formula  space group  system  method  remark  result
ordered Hg0.5Zn0.5O  R3m  -  r2SCAN+D3(BJ)-ATM  -  E_f -0.89 eV/atom
Mg6In2O  P4/mmm  -  r²SCAN  -  ρph(300 K) in the ab plane 17.39 micro-ohm cm; phonon contribution to the c-axis resistivity at room temperature 16.39 micro-ohm cm; electron-phonon mass enhancement parameter λ 0.513; 300 K electron mean free path 8.918 nm
Mn5Si  Cmmm  -  GGA-PBEsol  -  E_f -0.24 eV/atom
ZnInAlS4  I-4  -  r²SCAN  -  mean atomic volume 22.7 A^3/atom
Mn3Pt  R-3m  -  TM  -  total magnetic moment per atom 0.63 Bohr magnetons per atom
distrontium silicate  I4/mmm  -  r²SCAN  -  static relative permittivity 17.4
Hf2SiP3  P-4m2  -  GGA-PBEsol  doubtful  ρph(300 K) in the ab plane 17.42 micro-ohm cm; phonon contribution to the c-axis resistivity at room temperature 116.7 micro-ohm cm; electron-phonon mass enhancement parameter λ 0.484; 300 K electron mean free path 9.490 nm
CdMg3SeTe3  Amm2  -  HSE06  -  calculated VBM–CBM gap 2.22 eV
CsYHgBr6  P312  at 1 GPa  GW (G0W0 from r2SCAN)  -  calculated smallest valence-to-conduction band gap at the same k-point 4.112 eV
rhombohedral barium metatitanate  -  under 5 GPa pressure  r²SCAN  -  C11 315.0 GPa; C12 98.71 GPa; C13 59.03 GPa; C33 306.1 GPa; C44 57.60 GPa
Si3CN4  Pm  -  RPA@r2SCAN  -  mixing enthalpy with respect to Pnnm CN and Pnnm SiN 183.5 meV/atom
In2AlP2As  P3m1  -  GGA-PBEsol  -  electron effective mass 0.07 m₀